{"compound": "amorphous In-Ga-Zn oxide (In:Ga:Zn = 2:3:1)", "system": "O atom (of a hydroxyl; neighbours Ga at 1.91 Å (which has 5 O), In at 2.37 Å (6 O); H at 0.974 Å; 0.97 Å from the defect) at interstitial H (charge +1; as a hydroxyl; nearest metals Ga at 2.3 Å, Ga at 2.6 Å, In at 2.6 Å, In at 3.0 Å and Ga at 3.0 Å)", "method": "HSE06 on r2SCAN geometries", "remark": "such values missed their lab check; a learned potential made the glass; the sign means little, as η is near 1", "¹⁷O C_Q [MHz]": 6.31, "quadrupolar asymmetry parameter ηQ": 0.82}
{"compound": "amorphous InGaZnO_x (In/Ga/Zn molar ratio 1/4/1)", "system": "O atom (bonded to 2 Ga and 2 Zn; 2.94 Å from the defect) at interstitial H (charge +1; as a hydroxyl; nearest metals Zn at 2.4 Å, In at 2.7 Å, In at 2.8 Å, Zn at 2.9 Å and Ga at 3.2 Å)", "method": "r2SCAN meta-GGA", "remark": "such values missed their lab check; a learned potential made the glass", "¹⁷O C_Q [MHz]": -3.48, "quadrupolar asymmetry parameter ηQ": 0.41}
{"compound": "amorphous ternary oxide containing indium and gallium in a mole ratio of 1 to 2", "system": "O atom (bonded to 3 In and 1 Ga; 3.81 Å from the defect) at an O vacancy (charge 0; the missing O was bonded to 3 Ga; nearest metals Ga at 1.5 Å, Ga at 1.5 Å, Ga at 2.4 Å, Ga at 3.0 Å and Ga at 3.0 Å)", "method": "LAK on r2SCAN geometries", "remark": "such values missed their lab check; a learned potential made the glass; the sign means little, as η is near 1", "¹⁷O C_Q [MHz]": 1.66}
{"compound": "amorphous ternary oxide containing indium and gallium in a mole ratio of 1 to 5", "system": "O atom (bonded to 3 Ga; 3.82 Å from the defect) at interstitial H (charge +1; as a hydroxyl; nearest metals Ga at 2.3 Å, In at 2.4 Å, Ga at 2.5 Å, In at 2.7 Å and Ga at 2.8 Å)", "method": "r2SCAN meta-GGA", "remark": "such values missed their lab check; a learned potential made the glass", "¹⁷O C_Q [MHz]": 5.57, "quadrupolar asymmetry parameter ηQ": 0.62}